an N dangling bond (backed by two Si) near the interface of Si3N4 on the polar faces of GaN, 5.5 Å into the amorphous Si3N4 from interface 1, the Ga face, (0001), of GaN against Si3N4, total charge 0, reaction: N• + H2 → N-H + H by HISS (remark: one path at one site in one model; an end point may not be fully relaxed; the path dips below its end; not checked against measurements) → EFS relative to neutral DB + H2(g) 0.02 eV
a C dangling bond (backed by three Si) near the interface of Al2O3 on 4H-SiC(0001), 1.0 Å into the 4H-SiC from interface 2, the C face, (000-1), of 4H-SiC against Al2O3, total charge 0, reaction: among the atoms of C• + H2, a step that breaks C-H and Al-H and forms C-H, Al-H and Al-H by r2SCAN+rVV10 (remark: one path at one site in one model; an end point may not be fully relaxed; the same calculation in HSE06 missed its lab check) → EFS relative to neutral DB + H2(g) 0.65 eV, reaction energy at infinite separation of reactants and products 0.47 eV
Si dangling bond back-bonded to three Si atoms near the SiO2/Si(001) interface, 0.7 Å into the Si from interface 2, total charge 0, reaction: Si• + H2 → Si-H + H by LC-ωPBE (remark: one path at one site in one model; the released atom ends up bonded, not free; an end point may not be fully relaxed; the path dips below its end; the same calculation in HSE06 missed its lab check) → EFS relative to neutral DB + H2(g) 0.20 eV
unsaturated bond on a Ga atom bonded to three N atoms, close to the interface of HfO2 on GaN(0001), 0.7 Å into the GaN from interface 1, the Ga face, (0001), of GaN against HfO2, total charge 0, reaction: Ga• + H2 → Ga-H + H by DFT-r2SCAN (remark: one path at one site in one model; the end was held apart, and is no minimum; the released atom ends up bonded, not free; not checked against measurements) → EFS relative to neutral DB + H2(g) 1.04 eV